Simulation summary

rhombohedral CdGe2 (R-3m) by DFT-PBEsol → bulk modulus 55 GPa
orthorhombic GeH3BrClF (Pnma) by DFT (LDA) → calculated band gap 2.3 eV